Task: estimate the DFT (r2SCAN) result for an In dangling bond (backed by two P and one O) with Ge in place of the In near the interface of Al2O3 on In-terminated InP(001) (0.4 Å into the InP from interface 1, the upper cation-terminated (001) face of InP against Al2O3) (remark: one site in one model; shallow levels aren't counted).
Answer: thermodynamically stable charge state for all Fermi levels in the InP gap 0.00 e